At the r2SCAN level, a (100)-oriented surface of barium metatantalate in #55 shows a surface formation energy of 0.88 J/m^2.